First-principles data

crystal  symmetry  case  method  remark  result
Sb₂S₃ (antimony trisulfide)  No. 11  (011) surface plane, 2 Sb termination above S, from the bulk band edges  r2SCAN+rVV10  -  electron affinity (EA) 3.79 eV
Cd₇HgTe₈  No. 216  Te antisite on the Cd site, Wyckoff position 24g (0.0, 0.25, 0.25)  r2SCAN+rVV10 with HSE06 band edges  further charges may be stable  zero-phonon transition energy for electron capture by the q = +1 defect 0.85 eV; E_rel (e⁻ capture at q = +1) 0.32 eV; average phonon energy for electron capture in charge state +1 14 meV; lower bound on the electron–phonon coupling strength (Huang–Rhys S) for electron capture at defect charge +1 23.1; classical barrier for nonradiative electron capture in the +1 charge state 0.21 eV; emission maximum assuming radiative electron capture by a center of charge +1 0.53 eV
(110)-oriented Hf₃Ba₂O₈ surface  No. 12  O termination above O and Ba  r²SCAN  -  ESS − EV (filled surface states) 0.36 eV; offset of the empty surface band minimum below the bulk CBM 0.24 eV; direction-averaged surface stress (tensile positive) 0.8 N/m
SnBa₅Te₆  No. 12  substitutional F impurity at the Te site, 8j site at (0.24, 0.34, 0.74)  HSE  -  (0/+1) CTL above the VBM 2.09 eV; (0/+1) CTL below the CBM 0.21 eV; (-1/0) CTL above the VBM 2.18 eV; (-1/0) CTL below the CBM 0.12 eV
La2Au  Pnma  (100) surface, ending in half a plane of La over La  r²SCAN  -  surface energy γ 0.94 J/m2
(201̄)-oriented Ge₂SeS₃ surface  No. 8  S termination above Se, from the bulk band edges  HSE  -  VBM depth below vacuum 6.84 eV
C₁₄H₁₃N₅O₅  No. 2  substitutional Cl impurity at the O site, lattice site 2i, frac. coords [0.38, 0.73, 0.93]  r2SCAN+rVV10 with HSE06 band edges  -  zero-phonon transition energy for electron capture by the q = +1 defect 1.68 eV; E_rel (e⁻ capture at q = +1) 0.42 eV; average phonon energy for electron capture in charge state +1 110 meV; classical barrier for nonradiative electron capture in the +1 charge state 0.95 eV; emission maximum assuming radiative electron capture by a center of charge +1 1.26 eV; spectral width of the emission at T = 300 K (e⁻ capture, initial q = +1) 0.51 eV
Hf₃O₃N₂  No. 8  substitutional Mn impurity at the Hf site, at (0.05, 0, 0.68), Wyckoff 2a  r2SCAN with HSE06 band edges  -  ZPL energy for hole capture by the -2 charge state 2.67 eV; relaxation energy for hole capture in charge state -2 0.89 eV; mean phonon energy of the q → q + 1 hole-capture transition with q = -2 65 meV; lower bound on the Huang–Rhys factor S for hole capture in charge state -2 13.7; classical hole capture barrier (q = -2) 0.90 eV; PL band maximum ħω_max for radiative capture of a VBM hole in charge state -2 1.78 eV